compound	space group	case	theory	computed direct band gap [eV]
orthorhombic TiF2Cl2	Cmmm	+1% biaxial strain in the (010) plane	rev-vdW-DF2	1.265